Calculated properties

RPBE//r²SCAN+rVV10 run on (2×1) Si(100) with one hydrogen atom chemisorbed on each atom of the surface dimers, etch step (*Si)2(*SiH)SiH + HCl(g) → (*Si)2SiHCl + *SiH2 (HCl breaking the Si-Si dimer bond; biaxially strained by -2%), cell area 1.14 nm² (remark: not checked against measurements) finished: adsorption energy before reaction (negative if bound) = 0.07 eV, reaction energy (from the separated reactants to the product) = -0.35 eV
r²SCAN+rVV10 run on α-cristobalite SiO2(101) with 4.9 single silanols per nm², etch step (*O)3Si(OCH3) + HF(g) → (*O)2SiF(OCH3) + *OH (HF breaking the Si-O back bond), 1.63 nm² cell (remark: not checked against measurements) finished: adsorption energy before reaction (negative if bound) = -0.77 eV, reaction energy (from the separated reactants to the product) = 0.20 eV, reaction energy (from the separated reactants to the product, at the best site found) = -0.43 eV